## BaAl2Sn2 (P4/nmm)
DFT (r2SCAN) results
average interband dielectric loss factor ε″ over the 800–2500 nm band: 20

## Tl3InU2Se6 (C2/m)
r2SCAN+rVV10 results
principal EFG component V_zz at the In site: 4.04 ×10²¹ V/m²
(V_xx − V_yy)/V_zz at the In site: 0.34
size of the In NMR quadrupolar coupling C_Q: 75.5 MHz
highest pure quadrupole resonance frequency of indium: 12.5 MHz

## C4H14MoN2S4 (P-1)
r2SCAN+rVV10 results
nearest-neighbour bond length d(N–H): 1.03 Å
nearest-neighbour bond length d(H–C): 1.09 Å
nearest-neighbour bond length d(Mo–S): 2.18 Å

## RbMg2TlBi2 (P4mm)
r2SCAN+rVV10 results
size of the Mg NMR quadrupolar coupling C_Q: 2.17 MHz
highest pure quadrupole resonance frequency of magnesium: 0.648 MHz
principal EFG component V_zz at the Tl site: 11.1 ×10²¹ V/m²
(V_xx − V_yy)/V_zz at the Tl site: 0.00

## Au8SnSb6 (P-1)
DFT (r2SCAN) results
average net Bader charge per Au atom: -0.42 e
average net Bader charge per Sn atom: 0.74 e
average net Bader charge per Sb atom: 0.43 e

## BaRu2C2 (Fddd)
DFT (r2SCAN) results
absorption cross section per unit volume of a small sphere in water from 400 to 700 nm: 12 μm²/μm³
absorption cross section per unit volume of a small sphere in water from 700 to 1350 nm: 4.5 μm²/μm³

## ordered Cs0.5Rb0.5CaBi (P4mm)
hybrid DFT (HSE06) results
calculated smallest valence-to-conduction band separation at the same k-point: 1.68 eV
calculated E_g (with SOC): 1.14 eV
calculated E_g^dir (with SOC): 1.23 eV

## NpPuO5 (C2/c)
DFT (r2SCAN) results
nearest-neighbour bond length d(Np–O): 1.86 Å
nearest-neighbour bond length d(Pu–O): 1.97 Å